According to DFT-HSE06, the Co4ZnGa3 (10-10) surface (R-3m) (film thickness 4.6 Å) (remark: doubtful) has a work function of 4.16 eV.
According to DFT-HSE06, the (101) surface of Ca5PdAg4 (P4/mmm) (3.5 Å film) has a work function of 3.07 eV.
At the DFT-PBEsol level, the Y5ZrSb6 (010) surface (C2/m) (film thickness 6.4 Å) shows a work function of 3.64 eV.
According to DFT-HSE06, the Fe2Co3Pd3 (11-20) surface (P3m1) (film thickness 4.0 Å) has a work function of 4.17 eV.
According to HISS, the LiTaIrAl (110) surface (F-43m) (film thickness 10.8 Å) has a work function of 3.83 eV.
At the DFT (LDA) level, the Ti2WMoC4 (11-20) surface (R3m) (film thickness 6.1 Å) shows a work function of 4.25 eV.
According to DFT-PBEsol, the ScAgZn2 (110) surface (F-43m) (film thickness 9.0 Å) has a work function of 4.15 eV.
At the optB86b-vdW level, a (110) film of WCu4Al3 (about 8 Å thick, with Pt for the outermost Al) shows a work function of 4.97 eV.
According to HSEsol+SOC, the Ag2In3Sn2 (110) surface (C2/m) (film thickness 8.4 Å) has a work function of 4.12 eV.
According to DFT-r2SCAN, the SrPdAuAs2 (100) surface (P4/nmm) (film thickness 4.5 Å) (remark: doubtful) has a work function of 3.92 eV.
At the r²SCAN+SOC level, the Zr2Sn (100) surface (Pnma) (film thickness 8.9 Å) shows a work function of 3.62 eV.
At the WC level, the TiNbGe (100) surface (P4/nmm) (film thickness 10.8 Å) shows a work function of 3.57 eV.
According to MGGAC, a thin (100)-oriented layer of ScHfCu (~8 Å thick) has a work function of 3.57 eV.
At the vdW-DF3-opt2 level, the (11-20) surface of Ti2C (P-3m1) (9.1 Å film) shows a work function of 3.55 eV.
According to DFT-PBEsol, the (010) surface of TiNb2Mo3 (Cmm2) (6.8 Å film) has a work function of 4.72 eV.
According to DFT-HSE06, the CoPt2Cu (110) surface (P4/mmm) (film thickness 3.8 Å) (remark: doubtful: the cells may be in different spin or electronic states, so their differences needn't come from the stated change) has a work function of 5.11 eV.
According to r²SCAN+rVV10, the SnTe3 (110) surface (P4/mmm) (film thickness 9.4 Å) has a work function of 4.44 eV.
At the DFT-r2SCAN level, a thin (100)-oriented layer of BaAuNiSn2 (thickness t ≈ 9 Å (ordered-cell indices)) shows a work function of 3.66 eV.
According to DFT-PBEsol, a thin (001)-oriented layer of Rh2B (about 8 Å thick, with gold in place of the outermost rhodium) has a work function of 5.15 eV.
At the DFT-PBEsol level, the (100) surface of CaPtGeSi2 (I4mm) (12.8 Å film) shows a work function of 4.17 eV.
According to DFT-r2SCAN, the HfAuAg (100) surface (P4/nmm) (film thickness 6.9 Å) has a work function of 3.70 eV.
At the TASK level, the PdCuZnAl (110) surface (P4mm) (film thickness 6.4 Å) shows a work function of 4.42 eV.
According to DFT-HSE06, the NiCuAl2 (110) surface (Fm-3m) (film thickness 4.1 Å) (remark: doubtful) has a work function of 4.72 eV.
At the DFT-HSE06 level, the TiTaMn (110) surface (I4mm) (film thickness 10.7 Å) shows a work function of 4.52 eV.